Relaxed structures from a DFT study of a free-standing (010) film of 6 cation layers cut from polar orthorhombic (Pca21) HfO2; polar axis c, at -3% biaxial strain, bare

They can include metastable forms, forms that only their symmetry keeps from distorting, and reference structures, such as a clean host or a free molecule. Many lattices were held, and may come from another functional. Learned potentials proposed many of the starting structures, and made any amorphous part.

A film (12 Hf and 24 O atoms), relaxed in r2SCAN+rVV10:
36
Lattice="4.887 0 0 0 5.068 0 0 0 29.4" pbc="T T F"
O 2.411 1.318 7.003
O 0.016 3.66 7.2
Hf 1.263 0.008 7.934
Hf 3.614 2.473 8.149
O 4.661 0.894 8.829
O 2.33 3.82 9.085
O 2.312 1.273 9.61
O 4.63 3.344 9.958
Hf 3.599 5.052 10.543
Hf 1.294 2.501 10.89
O 0.318 0.741 11.46
O 2.623 3.798 11.873
O 2.636 1.257 12.201
O 0.327 3.251 12.655
Hf 1.312 5.051 13.198
Hf 3.581 2.51 13.552
O 4.557 0.706 14.093
O 2.252 3.79 14.565
O 2.252 1.256 14.835
O 4.557 3.24 15.307
Hf 3.582 5.044 15.848
Hf 1.313 2.518 16.202
O 0.327 0.718 16.745
O 2.636 3.792 17.199
O 2.623 1.265 17.527
O 0.318 3.277 17.94
Hf 1.294 5.036 18.51
Hf 3.599 2.52 18.857
O 4.63 0.813 19.442
O 2.312 3.809 19.79
O 2.331 1.289 20.316
O 4.661 3.431 20.57
Hf 3.615 5.01 21.251
Hf 1.264 2.545 21.466
O 0.017 1.129 22.2
O 2.412 3.855 22.397

A film (12 Hf and 24 O atoms), relaxed in r2SCAN+rVV10:
36
Lattice="4.887 0 0 0 5.068 0 0 0 30.1" pbc="T T F"
O 2.373 1.426 7.015
O 4.855 3.643 7.015
Hf 1.17 0 7.704
Hf 3.614 2.534 8.134
O 4.747 0.959 8.781
O 2.481 4.11 8.781
O 2.48 1.612 9.858
O 4.749 3.457 9.858
Hf 3.614 0.001 10.402
Hf 1.171 2.535 11.088
O 0.053 0.895 11.615
O 2.289 4.174 11.615
O 2.293 1.646 12.74
O 0.049 3.423 12.74
Hf 1.171 0.001 13.244
Hf 3.615 2.535 13.982
O 4.733 0.886 14.481
O 2.496 4.183 14.481
O 2.496 1.649 15.619
O 4.733 3.42 15.619
Hf 3.615 0.001 16.117
Hf 1.171 2.535 16.856
O 0.049 0.889 17.36
O 2.293 4.18 17.36
O 2.289 1.641 18.485
O 0.053 3.429 18.485
Hf 1.171 0.001 19.012
Hf 3.614 2.535 19.698
O 4.749 0.923 20.242
O 2.479 4.146 20.242
O 2.481 1.577 21.319
O 4.747 3.493 21.319
Hf 3.614 0.001 21.966
Hf 1.171 2.535 22.396
O 4.855 1.109 23.085
O 2.373 3.961 23.085
